DFT results

r2SCAN run on HfTaNbC3(110) slab (I4mm, no. 107), slab thickness = 9.0 Å (remark: doubtful) finished: work function = 3.4 eV